First-principles data

Q: What does HSE06 on r²SCAN geometries give for an In atom (bonded to 5 O; 2.67 Å from the defect) at interstitial H (charge -1; as a hydroxyl; nearest metals In at 2.5 Å, In at 2.7 Å, Zn at 2.8 Å, In at 2.8 Å and In at 3.1 Å) in InGaZnO4 (amorphous, low density, 5.24 g/cm³) (remark: such values missed their lab check, which had only other elements; a learned potential made the glass; metals trap two of the electrons, and in HSE06 such forms are almost never as stable as charge +1; includes a lasting rearrangement of the glass)?
A: The ¹¹⁵In quadrupolar coupling constant C_Q is -326 MHz.